Calculated properties

r2SCAN+rVV10 with HSE06 band edges gives the BeO(10-10)/PrN(100) heterointerface (remark: 4f levels left out) a valence band offset (BeO relative to PrN) of -3.63 eV and a conduction band offset (BeO relative to PrN) of 5.54 eV.
r2SCAN+rVV10 with HSE06 band edges gives Pnma Sb2S3(100) on R-3c LaAlO3(10-14) a valence band offset (Sb2S3 relative to LaAlO3) of 1.85 eV and a conduction band offset (Sb2S3 relative to LaAlO3) of -1.61 eV.
r2SCAN+rVV10 with HSE06 band edges gives the Zn2SnO4(101) [spinel (111)]/InS(101) heterointerface a valence band offset (Zn2SnO4 relative to InS) of -1.91 eV and a conduction band offset (Zn2SnO4 relative to InS) of -0.980 eV.
r2SCAN+rVV10 with HSE06 band edges gives the cubic ZnS(100)/SnO(001) heterointerface a valence band offset (ZnS relative to SnO) of -0.914 eV and a conduction band offset (ZnS relative to SnO) of 2.25 eV.
r2SCAN+rVV10 with HSE06 band edges gives the BaB2O4(11-20)/Sb2Te2Se(0001) heterointerface a valence band offset (BaB2O4 relative to Sb2Te2Se) of -2.53 eV and a conduction band offset (BaB2O4 relative to Sb2Te2Se) of 3.98 eV.
r2SCAN+rVV10 with HSE06 band edges predicts that the Ta2O5(100)/Ca2Ga2O5(010) heterointerface has a valence band offset (Ta2O5 relative to Ca2Ga2O5) of -0.322 eV and a conduction band offset (Ta2O5 relative to Ca2Ga2O5) of 0.360 eV.
r2SCAN+rVV10 with HSE06 band edges predicts that the BiS2(10-1)/tetragonal BaTiO3(100) heterointerface has a valence band offset (BiS2 relative to BaTiO3) of 2.13 eV and a conduction band offset (BiS2 relative to BaTiO3) of 0.276 eV.
r2SCAN+rVV10 with HSE06 band edges predicts that the CuGaS2(110)/CaF2(110) heterointerface has a valence band offset (CuGaS2 relative to CaF2) of 4.75 eV and a conduction band offset (CuGaS2 relative to CaF2) of -2.56 eV.
r2SCAN+rVV10 with HSE06 band edges predicts that the InGaSb2(100) [zincblende (110)]/YScO3(100) heterointerface has a valence band offset (InGaSb2 relative to YScO3) of 3.38 eV and a conduction band offset (InGaSb2 relative to YScO3) of -2.81 eV.
r2SCAN+rVV10 with HSE06 band edges predicts that the SnTe(110)/BaSiN2(010) heterointerface has a valence band offset (SnTe relative to BaSiN2) of 0.114 eV and a conduction band offset (SnTe relative to BaSiN2) of -3.77 eV.
r2SCAN+rVV10 with HSE06 band edges predicts that the BaCu2O2(112)/Ca4P2O(101) heterointerface has a valence band offset (BaCu2O2 relative to Ca4P2O) of -1.30 eV and a conduction band offset (BaCu2O2 relative to Ca4P2O) of -0.749 eV.
r2SCAN+rVV10 with HSE06 band edges predicts that the Cu2SiSe3(010)/CaF2(110) heterointerface has a valence band offset (Cu2SiSe3 relative to CaF2) of 5.79 eV and a conduction band offset (Cu2SiSe3 relative to CaF2) of -2.29 eV.